Calculated properties

RPBE//r2SCAN+rVV10 gives the ligand transfer F* + Zn(CH3)2 → CH3* + ZnF(CH3), which hands CH3 to a top Si atom (originally bonded to 3 O and 1 F) on a-SiO2 surface, F surface density 4.1 nm⁻² (periodic surface cell, 1.45 nm² in area) (remark: r2SCAN+rVV10 missed its lab check on barriers; one patch of a glass that a learned potential made; the surface is metastable, as it has a lower form) an intrinsic activation energy (relative to the adsorbed reactant) of 1.44 eV, an E_TS relative to the separated reactants of 1.76 eV, an E_TS − E_products(ads) of 1.44 eV and a largest cumulative energy rise from any state to a later one on the reaction and desorption pathway of 1.76 eV.